DFT results

1. tetragonal GeHg2P4Sn in I-4, no. 82: TASK computed Eg (direct) 0.694 eV